DFT results

With vdW-DF2, we obtain for Mg<sub>3</sub>ZrTi<sub>2</sub>Pd<sub>6</sub> (Immm, orthorhombic) a heat of formation of -0.66 eV per atom.
Calculations on Pb<sub>3</sub>SiO<sub>8</sub> (R-3, rhombohedral) with M06-2X yield a computed minimum direct band gap of 3.753 eV.
With DFT-r2SCAN, we obtain for HfSi5C4Ge2 (P3m1) a softest optical mode frequency at q = 0 (negative if unstable) of 29.31 1/cm.
With PET-OMat-S (machine-learned potential), we obtain for TiRu<sub>2</sub>NiAl<sub>2</sub> (Cmmm, orthorhombic) a Voigt–Reuss–Hill shear modulus of 99.08 GPa, a Hill-averaged Young's modulus of 253.6 GPa, a Poisson's ratio from the Hill-averaged bulk and shear moduli of 0.280, an aggregate compressional wave velocity V<sub>P</sub> of 6.588 km/s, a speed of sound (shear waves, polycrystal) of 3.644 km/s and a Debye temperature from elastic constants of 508.2 K.